hexagonal ordered Zr0.5Ti0.5As (P6_3mc, hexagonal)
functional: r²SCAN
density: 6.35 g/cm³
energy above competing phases: 9 meV/atom
cohesive energy: 5.22 eV/atom
states at Fermi level: 0.41 per eV per atom

BaPuF6 (C2)
functional: r²SCAN
density: 7.04 g/cm³
cohesive energy: 5.36 eV/atom

tetragonal AlTiCu2 (P4/mmm, tetragonal), spin polarisation off
functional: r²SCAN
density: 6.25 g/cm³
cohesive energy: 4.32 eV/atom
states at Fermi level: 0.42 per eV per atom

Na2V2B2O9 (P-3)
functional: r²SCAN
density: 2.82 g/cm³
energy above competing phases: 118 meV/atom
cohesive energy: 5.70 eV/atom

trigonal Zr2RbF9 (P-3m1, trigonal)
functional: GGA-PBE
density: 2.61 g/cm³
energy above competing phases: -4 meV/atom
cohesive energy: 5.57 eV/atom

tetragonal NaBrF2 (I-4m2, tetragonal)
functional: GGA-PBE
density: 2.32 g/cm³
cohesive energy: 2.85 eV/atom

GeAs (I4mm)
functional: r2SCAN+D4
density: 6.10 g/cm³
energy above competing phases: 127 meV/atom
states at Fermi level: 0.23 per eV per atom
observed: density 6.1 g/cm³ (tetragonal high-pressure phase (distorted NaCl), quenched, X-ray density)

3C-SiC (F-43m)
functional: r²SCAN
density: 3.22 g/cm³
energy above competing phases: -299 meV/atom
cohesive energy: 6.44 eV/atom
observed: density 3.2 g/cm³ (3C, 300 K), cohesive energy 6.34 eV per atom (β (cubic))

monoclinic Al4W (Cm, monoclinic)
functional: r²SCAN
density: 6.12 g/cm³
energy above competing phases: 34 meV/atom
cohesive energy: 4.62 eV/atom
states at Fermi level: 0.33 per eV per atom
observed: density 6.04 g/cm³ (X-ray)

HfCrSi (Pnma), no spin
functional: r²SCAN
density: 9.56 g/cm³
cohesive energy: 5.37 eV/atom
states at Fermi level: 0.46 per eV per atom

RaAl2Te4 (Cccm)
functional: r²SCAN
density: 4.96 g/cm³
energy above competing phases: -66 meV/atom
cohesive energy: 3.60 eV/atom

monoclinic Co2AsO4Cl (P2_1/m, monoclinic)
functional: r2SCAN+U
density: 4.30 g/cm³

Tb2Ir2CuBe (C2/m)
functional: r²SCAN
density: 13.01 g/cm³
energy above competing phases: 48 meV/atom
states at Fermi level: 0.47 per eV per atom

orthorhombic CrCaO3 (Pnma, orthorhombic)
functional: r²SCAN
density: 4.45 g/cm³
cohesive energy: 5.50 eV/atom

orthorhombic Au3CsS2 (Cmcm, orthorhombic)
functional: r2SCAN+rVV10
density: 7.66 g/cm³
energy above competing phases: 38 meV/atom
cohesive energy: 3.54 eV/atom

cubic NiFe (Pm-3m, cubic)
functional: GGA-PBE
density: 8.18 g/cm³
energy above competing phases: 149 meV/atom
cohesive energy: 4.75 eV/atom
states at Fermi level: 1.50 per eV per atom
observed: NiFe (tetrataenite, P4/mmm): density 8.28 g/cm³